DFT results

| Crystal | Space group | Case | Method | Remark | Surface energy [J/m2] | experiment |
|---|---|---|---|---|---|---|
| rhombohedral B2CS (11-20) | R3m, no. 160 | 8.7 Å film | WC | doubtful: it includes the strain energy of another functional's geometry | 1.21 | - |
| tetragonal ordered Sc0.6Ga0.4N (110) | I4/mmm, no. 139 | 4.4 Å film | PBEsol | - | 1.09 | - |
| MoSi2-type AlAu2 (001) | - | 8.8 Å film | PET-OMAD-S (machine-learned potential) | - | 1.41 | - |
| β-cristobalite SiO2 (110) | I-42d, no. 122 | 8.8 Å film | PBEsol | - | 2.04 | SiO2 (amorphous): mean surface energy = 0.259 J/m² (296 K, surface enthalpy, dried precipitated silica gel, heat of solution calorimetry) |
| TaMoCN | P3m1 | (11-20) surface, 5.8 Å film | PET-OMat-S (machine-learned potential) | - | 2.01 | - |
| trigonal CsRbSnF6 (11-20) | P3m1, no. 156 | 6.2 Å film | PET-MAD-S 1.6+D3(BJ) (machine-learned potential) | - | 0.42 | - |
| orthorhombic Ca2CuO3 (010) | Immm, no. 71 | 7.6 Å film | MACE-MPA-0 (machine-learned potential) | - | 1.03 | - |
| orthorhombic Sr2CuO3 (001) | Immm, no. 71 | 19.1 Å film | r2SCAN | doubtful: it includes the strain energy of another functional's geometry | 0.73 | - |
| orthorhombic TiNiSi2 (100) | Pmn21, no. 31 | 3.8 Å film | PET-OMat-S (machine-learned potential) | - | 1.43 | - |
| monoclinic PdNiGe2 (010) | P21/m, no. 11 | 5.3 Å film | PBE | - | 1.13 | - |
| hexagonal ZnS (11-20) | - | 7.6 Å film | LDA | doubtful: it includes the strain energy of another functional's geometry | 0.59 | - |
| rhombohedral ordered MgS0.5Se0.5 (11-20) | R-3m, no. 166 | 5.6 Å film | PBE | doubtful: it includes the strain energy of another functional's geometry | 0.90 | - |